Simulation summary

According to r²SCAN+rVV10, In2Te3 (Cm, no. 8) has a computed Eg of 0.43 eV. Experiment gives In2Te3 (α, F-43m) a band gap of 1.1 eV (298 K).
According to r2SCAN, PbMgO3 (R3c, no. 161) has a computed Eg of 1.34 eV.
According to HSE06, Nd2TeS2 (P-3m1, no. 164) (remark: 4f levels left out) has a computed Eg of 2.37 eV.
According to GW (G0W0@r²SCAN), post-aragonite SrCO3 (Pmmn) has a computed Eg of 8.10 eV.
At the HSE06 level, CsAcTiS4 (P21/m, no. 11) shows a computed Eg of 3.31 eV.
According to HSE06, PbGa2O5 (Cmcm, no. 63) has a computed Eg of 2.19 eV.
At the HSE06 level, NaLiBaGeS4 (I-4) shows a computed Eg of 3.54 eV.
At the HSE06 level, RbVOF4 (P21/c, no. 14) shows a computed Eg of 5.44 eV.
According to r²SCAN+rVV10, LiOsCl6 (C2/m) has a computed Eg of 0.89 eV.
At the r²SCAN+rVV10 level, In3P (R-3m, no. 166) shows a computed Eg of 0.00 eV.
At the r2SCAN level, CuPdP2O7 (C2, no. 5) shows a computed Eg of 1.06 eV.
At the r²SCAN+U level, CsRb2CrO4 (I-42m) shows a computed Eg of 0.59 eV.
According to HSE06, EuCN2 (Pnma, no. 62) has a computed Eg of 2.33 eV.
At the HSE06 level, La(OH)Se (P21/m) shows a computed Eg of 3.29 eV.
At the HSE06 level, Hg2TcCl8 (C2/m) shows a computed Eg of 2.60 eV.
At the HSE06 level, CoRhTe4 (P21/c, no. 14) shows a computed Eg of 0.00 eV.